Computed values

aluminum nitride, O interstitial, total magnetic moment 1 μB for q = -1 and 0 μB for q = -2, metastable configuration at q = -1; DFT-r2SCAN (remark: one charge is never the lowest (negative U); such energies were too low in their lab check); vertical emission energy for radiative capture of an electron by the defect in charge state -1 1.58 eV; vertical photoionisation energy for electron release from charge state -2 3.76 eV; classical (Franck-Condon) emission energy for radiative hole capture at charge -2 1.14 eV; vertical optical ionization energy, hole to the valence band, initial charge state -1 3.33 eV
4H-silicon carbide, Al on the Si site neighboring a Si antisite on the C site, on the quasi-cubic site of C and the quasi-cubic site of Si, net spin 1 μB at charge 0 and 0 μB at charge -1; DD-r2SCAN (remark: the pair isn't bound at some charges; such values missed their lab check); vertical emission energy for radiative capture of an electron by the defect in charge state 0 1.44 eV; vertical photoionisation energy for electron release from charge state -1 2.32 eV; classical (Franck-Condon) emission energy for radiative hole capture at charge -1 1.18 eV; vertical optical ionization energy, hole to the valence band, initial charge state 0 2.06 eV
monoclinic HfO2 (P21/c), Lu on Hf's site next to a vacancy of O, on the O site with 3 Hf neighbours at a mean 2.08 Å, net spin 0 μB at charge +1 and 1 μB at charge 0, in a metastable form at charge 0; DD-r2SCAN (remark: the host also self-traps holes; such values missed their lab check); classical (Franck-Condon) emission energy for radiative hole capture at charge 0 3.03 eV; vertical optical ionization energy, hole to the valence band, initial charge state +1 5.75 eV
HZO (Pc), Mg on the Hf site neighboring a missing O atom, 2Hf+1Zr-coordinated O site (mean 2.11 Å), net spin polarization 0 μB in the 0 charge state and 1 μB in the -1 charge state; DFT-HSE06 (remark: the host also self-traps holes; such energies were too low in their lab check); classical (Franck-Condon) emission energy for radiative hole capture at charge -1 3.28 eV; vertical optical ionization energy, hole to the valence band, initial charge state 0 5.51 eV
baddeleyite (zirconia), Ir on the Zr site, total magnetization (μB): 2 for q = +1, 1 for q = 0; DFT-r2SCAN (remark: the spin is unsure; such energies were too low in their lab check); vertical emission energy for radiative capture of an electron by the defect in charge state +1 2.16 eV; vertical photoionisation energy for electron release from charge state 0 3.64 eV
bixbyite indium oxide, Sn on the In site neighboring a missing O atom, In site with O coordination number 6 and average bond distance 2.19 Å, supercell moment 1 μB for charge +2, 0 μB for charge +1; DFT-r2SCAN (remark: one charge is never the lowest (negative U); the pair isn't bound at some charges; the host also self-traps holes; such energies were too low in their lab check); classical (Franck-Condon) emission energy for radiative hole capture at charge +1 0.59 eV